am-InGaZnO₄, In atom (bonded to 6 O; 3.07 Å from the defect) at interstitial H (charge -1; as H on metal; nearest metals Ga at 1.6 Å, In at 2.5 Å, In at 2.8 Å, In at 3.1 Å and Ga at 3.2 Å)
functional: LAK on r2SCAN geometries
remark: such values missed their lab check, which had only other elements; a learned potential made the glass; usually not the lowest form at this charge
¹¹⁵In quadrupole coupling C_Q (eQV_zz/h): 183 MHz

AlMe2Cl adsorbed on bare rutile TiO2(110), coverage 0.87 per nm², intact
functional: ωB97M-V//r2SCAN+rVV10
remark: not checked against measurements; depends on the slab's thickness
Ead with ½ E([AlMe2Cl]2) as the gas-phase reference: -1.43 eV

clean (0001) facet of Ru, reaction [C2H3N3]* + Ru(tmm)(CO)3 → [C2H3N3]Ru(tmm)(CO)2* + CO (Ru(tmm)(CO)3 = tricarbonyl(trimethylenemethane)ruthenium) at a full inhibitor layer of 1,2,4-triazole (bound by triazole → C2H3N3*; 3.8 per nm²), less one molecule per cell,, 1.57 nm² cell, gas at 10 Pa
functional: transition-state theory on rev-vdW-DF2//r2SCAN+rVV10
remark: not checked against measurements; from a constrained structure, not a true saddle; other bonds change too; the rate leaves out the wait in a deeper state, so may be far too fast; the top may be a constrained point on the way into the layer; with estimated vibrations
log10(net TOF / s⁻¹) at 150 °C, without competing reactions: 1.8
log10(net TOF / s⁻¹) at 250 °C, without competing reactions: 1.3
log10(net TOF / s⁻¹) at 350 °C, without competing reactions: 1.0

amorphous In-Ga oxide (In:Ga = 1:5), O atom (bonded to 2 Ga; to 3 Ga without the defect; 3.50 Å from the defect) at interstitial H (charge +1; as a hydroxyl; nearest metals Ga at 2.3 Å, Ga at 2.4 Å, Ga at 2.5 Å, Ga at 2.8 Å and Ga at 3.4 Å)
functional: r2SCAN
remark: not checked against measurements; a learned potential made the glass; includes a lasting rearrangement of the glass; without the cell's charged background, about 0.2 eV higher per unit of positive charge; with the core hole its sign may differ
initial-state contribution to the O 1s binding energy shift from the average over O atoms in the defect-free film: -0.39 eV
O 1s binding energy shift in the initial-state approximation, relative to the same atom without the defect: -0.17 eV

ordered Hf₀.₅Zr₀.₅O₂ [Cmmm], fluorine in an interstitial position
functional: HSE06
remark: a lower state may be missing; this method missed its lab check
q_min (lowest stable charge state): -1 e

RuSi [Pm-3m], in tension along [111], other stresses relaxed
functional: r2SCAN
remark: past the first instability in r2SCAN
true tensile stress σ at ε = 25%: 21.3 GPa
true tensile stress σ at ε = 27.5%: 21.2 GPa
true tensile stress σ at ε = 30%: 21.0 GPa
true tensile stress σ at ε = 32.5%: 20.7 GPa

monolayer SnS in the SnS-type structure, at -2% biaxial strain, uniform polarization reversal at fixed lattice
functional: HSE06 on r2SCAN+rVV10 geometries
remark: not checked against measurements; not at this method's own saddle
E_barrier (polarization switching): 61.27 meV per 4-atom cell

alpha-Al₂O₃, chromium substitutional on aluminum, net spin 3 μB at charge 0 and 4 μB at charge -1
functional: HSE06 + one-dimensional multiphonon theory
remark: from an extrapolated curve; such values missed their lab check badly, and real capture can be far faster
direct MPE electron capture cross section at room temperature (initial charge 0): 4.6e-16 cm²
direct MPE electron capture cross section at 150 K (initial charge 0): 6e-16 cm²
direct MPE electron capture cross section at 450 K (initial charge 0): 4.1e-16 cm²
Cn (300 K, direct multiphonon capture, defect charge q = 0 before capture): 8.6e-09 cm³/s
Ea of the electron capture cross section around 300 K, defect initially in charge state 0: -0.01 eV

the reaction Si(CH3)2(OC(CH3)(CHC(CH3)(O)))* → Si(CH3)(OC(CH3)(CHC(CH3)(O)))* + CH3* on Ir(111)
functional: r2SCAN+rVV10//rev-vdW-DF2
remark: the same calculation in rev-vdW-DF2 missed its lab check
reaction barrier measured from the adsorbed reactant: 0.15 eV

TiN(111), with a full layer of O in the places of the next N, and H on one O in three, etch step *Ti + *OH + HCl(g) → *Ti-Cl + H2O(g) (HCl turning OH into H2O), 0.93 nm² cell
functional: r2SCAN+rVV10
remark: a structure isn't fully relaxed
Bader charge on the reacting O atom in the transition state: -1.28 e
Bader charge on the reacting Cl atom in the transition state: -0.66 e
Bader charge on the reacting H atom in the transition state: 0.64 e

elementary step SiH₂SiH₂* → 2SiH₂* on NiSi(111) (Ni/Si-terminated)
functional: harmonic transition-state theory on r2SCAN+rVV10//rev-vdW-DF2
remark: the same calculation in rev-vdW-DF2 missed its lab check on barriers
log10(k1/s⁻¹), forward step, T = 200 °C: 9.5
log10(k1/s⁻¹), forward step, T = 300 °C: 10.1
log10(k1/s⁻¹), forward step, T = 400 °C: 10.4
log10 of the reverse rate constant in s⁻¹ at 300 °C, per site at unit coverages: 9.8

SiO₂ on (001)-oriented Si, O atom (bonded to 2 Si at 1.61 to 1.62 Å with an angle of 145°; 5.3 Å into the amorphous SiO2 from the interface) in a stack
functional: PBEsol ΔSCF on HSE06 geometries
remark: atoms' shifts narrowly missed their lab check; one small model of the interface
O 1s core-level shift with respect to the mean binding energy in the a-SiO₂ interior: 0.05 eV
initial-state contribution to the O 1s core-level shift relative to the mean line inside the amorphous SiO₂: 0.06 eV
final-state part of the O 1s CLS (vs. a-SiO₂ interior mean): -0.01 eV

one Mg atom on free-standing graphene with a trivacancy, at the transition state for passing through
functional: r2SCAN+rVV10
out-of-plane distance from the centre plane of the sheet: 0.11 Å
atoms-in-molecules (AIM) charge on Mg: 1.67 e
local magnetic moment on the Mg atom from Hirshfeld partitioning: 0.01 μB
net spin magnetization: 0 μB
minimum Mg–C separation: 1.97 Å
sheet distortion energy (E_dist): 1.41 eV

In-doped wurtzite AlN (16.7% of cations replaced), dopants in full columns along [0001], stress-free, Al40In8N48 cell, lowest unconstrained path found for polarization reversal in 48 formula units
functional: LDA
remark: not checked against measurements
ferroelectric switching barrier: 99.8 meV per formula unit

uncovered (111) face of rhodium, surface Rh atom (bonded to 9 Rh, and to I of the adsorbate; level with the adsorbate-free surface's top heavy atom; one of 6 alike) beside reacted SiH2I2 (split into SiH (on Rh), H (on Rh) and 2 × I (on Rh)), coverage 1.01 per nm²
functional: PBEsol ΔSCF on r2SCAN+rVV10 geometries
remark: its lab check passed, but had no case like this; other products may be lower
Fermi-referenced Rh 3d5/2 XPS binding energy calibrated to a single measured peak: 306.92 eV
rhodium 3d5/2 core-electron binding energy shift (ΔCEBE) from the same level in the substrate: -0.29 eV

(2×1) Si(100) with H on every dimer atom, one each, etch step (*Si)2(*SiH)GeH + H2O2(g) → (*Si)(*SiH)GeH(OH) + *Si(OH) (H2O2 breaking the Ge-Si back bond; Ge in place of the reacting Si atom), 1.18 nm² cell
functional: r2SCAN+rVV10
new Ge–O bond length in the product: 1.84 Å
new Si–O bond length in the product: 1.65 Å

reaction MoOCl(NH₂)(g) + e⁻ → MoCl(NH₂)⁺(g) + O⁻(g) + e⁻
functional: B2GP-PLYP-D3(BJ)//ωB97X-D3(BJ)
remark: not checked against measurements; a ground state's spin is unsure
reaction threshold energy from thermochemistry at 0 K: 12.98 eV

gas-phase dissociative ionization e⁻ + MoO2(OEt) → MoO(OEt)⁺ + O + 2 e⁻
functional: ωB97M-V//ωB97X-D3(BJ)
remark: not checked against measurements
reaction threshold energy from thermochemistry at 0 K: 13.71 eV

H-terminated Si₀.₅Ge₀.₅(100)-(2×1) with one H per dimer atom, etch step (*Ge)(*GeH)(*Si)Si(OH) + H2O(g) + H2O(g) → (*GeH)(*Si)Si(OH)2 + *GeH + H2O(g) (H2O breaking the Si-Ge back bond, with a second H2O as the proton's relay), at the Si that starts bonded to O at 1.66, Si at 2.36, Ge at 2.40 and Ge at 2.47 Å, whose 2.40 Å bond breaks, 1.22 nm² cell
functional: r2SCAN+rVV10
remark: one random arrangement of the alloy
new Si-O bond length in the product: 1.65 Å
new Ge-H bond length in the product: 1.54 Å

the reaction MoO(C2H5)Cl3* → MoO(C2H4)Cl3* + H* on Mo(110)
functional: optB88-vdW//rev-vdW-DF2
remark: this method puts whole depositions too far uphill
ΔrE for separately adsorbed species: -0.85 eV

4H-SiC, molybdenum substitutional on silicon, on the quasi-cubic site of Si, net spin 2 μB at charge 0 and 3 μB at charge -1
functional: r2SCAN + one-dimensional multiphonon theory with HSE06 coupling
remark: the spin is unsure; one charge would lose its carrier to a band; depends on where the coupling is taken; such values missed their lab check badly, and real capture can be far faster
direct MPE electron capture cross section at room temperature (initial charge 0): 2e-17 cm²

one W adatom on free-standing monolayer h-BN with a tetravacancy (one N and its three neighbours removed) with O substituted at all 6 rim sites, where it lands, in a periodic sheet of 68 atoms
functional: r2SCAN+rVV10
ε_HOMO relative to E_vac on the atom's side: -3.33 eV
lowest unoccupied molecular orbital (LUMO) energy with respect to the vacuum on the atom's side of the sheet: -1.43 eV

dried amorphous SiO₂ with 1.4 × 10¹⁴ free OH/cm² and strained, exposed surface Si, reaction SiMe3(NMe2) → SiMe3* + NMe2* (opening one of the surface's Si-O bonds; SiMe3(NMe2) = (dimethylamino)trimethylsilane), 1.45 nm² cell
functional: ωB97M-V//r2SCAN+rVV10
remark: r2SCAN+rVV10 missed its lab check on barriers; a lower path may exist; an unconfirmed saddle; one patch of a glass that a learned potential made; the slab has a lower form
ETS − EIS, with the adsorbed state as initial state (IS): 0.89 eV
ETS − E(separated reactants): -1.04 eV

gaseous Pd(CO), name: carbonylpalladium
functional: binary-encounter-Bethe (BEB) theory on Hartree-Fock orbitals with an ωB97M-V threshold
remark: not checked against measurements; Hartree-Fock's electronic state may differ from DFT's
kiz (Maxwellian, Te = 2 eV): 3.6e-16 m³/s
kiz (Maxwellian, Te = 3 eV): 2.4e-15 m³/s
kiz (Maxwellian, Te = 5 eV): 1.4e-14 m³/s
kiz (Maxwellian, Te = 10 eV): 6.3e-14 m³/s

AlN, tantalum in an interstitial position, with the pure elements as reservoirs
functional: HSE06
remark: a lower state may be missing; a hybrid suits this metal reservoir poorly; not checked against measurements
defect formation energy at the valence band maximum (q = -1): 16.78 eV

amorphous Ga-Zn oxide (Ga:Zn = 2:1), Ga atom (bonded to 4 O at 1.82 to 1.86 Å), defect-free, quenched sample 2
functional: r2SCAN
remark: such values missed their lab check; a learned potential made the glass
⁷¹Ga quadrupolar coupling constant C_Q: 7.4 MHz
electric field gradient asymmetry parameter: 0.72

gas-phase reaction CH3CHCHN(CH3)CH3 → HN(CH3)2 + CH3CCH
functional: CCSD(T)//PBE0-D3(BJ)
remark: not checked against measurements
enthalpy of reaction at 298 K: 138.5 kJ/mol

monoclinic HfO₂ [P2₁/c], fluorine–hydrogen complex (Fᵢ–Hᵢ), net spin 0 μB at charge 0 and 1 μB at charge -1
functional: HISS
remark: one charge is never the lowest (negative U); such values missed their lab check
energy released on relaxing charge state 0 from the equilibrium geometry of charge state -1 to its own: 1.10 eV
Huang-Rhys parameter for charge state 0, from the relaxed geometry of charge state -1: 28
ħω_eff, charge state q = 0, along the 0/-1 configuration coordinate: 33 meV
ħω_eff, charge state q = -1, along the 0/-1 configuration coordinate: 29 meV

O at an interstitial site in amorphous In-Ga-Zn oxide (In:Ga:Zn = 3:1:1 at. ratio), at a site where it rests at charge 0 as a peroxide ion, with O bonded to Ga at 1.89 Å, In at 2.23 Å, and O bonded to Zn at 2.03 Å, In at 2.24 Å
functional: r2SCAN
remark: a learned potential made the glass; not checked against measurements, and a related check on crystals missed; a single hole may be bound too weakly; one site in one model
effective electron–electron correlation energy U: -0.91 eV

EtCpH adsorbed on Al/Co-terminated CoAl(110), EtCpH: 1-ethylcyclopentadiene
functional: rev-vdW-DF2
remark: this method missed its lab check
chemisorption or physisorption energy (negative if bound): -2.00 eV
formation energy w.r.t. CH₄(g) + H₂(g): 5.10 eV

gaseous Zr(OiPr)2, name: diisopropoxozirconium
functional: ωB97X-D3(BJ)
remark: a ground state's spin is unsure
stockholder (Hirshfeld) charge on Zr: 0.34 e
Hirshfeld charge on each isopropoxo ligand: -0.17 e

the gas-phase reaction IrF6 → IrF5 + F
functional: r2SCAN-D4//PBE0-D3(BJ)
remark: not checked against measurements
DH_298 (bond dissociation enthalpy): 362.8 kJ/mol